Calculated properties

low-density a-InGaZnO4 (ρ = 5.53 g/cm³), H atom (of a hydroxyl; nearest O at 0.988 and 1.79 Å; its O has Ga at 1.88 Å (which has 4 O), In at 2.18 Å (5 O)) at interstitial H (charge +1; as a hydroxyl; nearest metals Ga at 2.3 Å, In at 2.8 Å, In at 2.9 Å, In at 3.2 Å and In at 3.3 Å) by r2SCAN (remark: such values missed their lab check, which had only other elements; a learned potential made the glass) => NQCC C_Q for ²H 0.227 MHz, electric field gradient asymmetry parameter 0.10